Simulation summary

Formula & Case & Theory & Remark & Mean effective coordination number of Ce & Mean bond length of Ce [Å] & Mean Bader charge of Ce [e] & Mean change in the bond vectors far from the dopants [Å] \\
\hline
isolated slab with 6 metal-atom layers built from bulk P21/c Hf0.5Zr0.5O2 in the (-111) orientation & Hf and Zr in alternate planes, bare, doped with 1 Ce for Hf per 44 Å² cell, dopants in the outermost cation layer & r2SCAN+rVV10 & not checked against measurements & 5.3 & 2.226 & 2.37 & 0.00 \\